Computed values

DLPNO-CCSD(T)/CBS//B3LYP-D4 plus ωB97M-V/SMD solvation predicts that the splitting of the silicon model compound SiH(SiH₃)F-SiH₃ at the Si-Si bond by the NH₂O⁻ anion in water (microsolvated by 3 extra waters, 1 mol/L etchant, associative route) (remark: this method missed its lab check; in ωB97M-V/SMD it lies below a neighboring minimum, so is no barrier from that side) has a ΔG(isolated reactants → H-transfer TS4) at 25 °C of 23.8 kJ mol⁻¹.
r²SCAN gives an O atom (neighbours Ga at 1.87 Å (which has 4 O), Ga at 1.90 Å (5 O), Ga at 1.96 Å (4 O); 2.37 Å from the defect) at interstitial H (charge -1; as H on metal; nearest metals Ga at 1.7 Å, Ga at 1.9 Å, Ga at 2.8 Å, Ga at 3.2 Å and Ga at 3.3 Å) in amorphous Ga₂O₃ (remark: not checked against measurements; a learned potential made the glass; usually not the lowest form at this charge; without the cell's charged background, about 0.2 eV higher per unit of positive charge; with the core hole its sign may differ) a ΔEB(O 1s, initial state) with respect to the pristine-film O average of -0.79 eV and an initial-state oxygen 1s core-electron binding energy minus that of the same atom without the defect of -1.12 eV.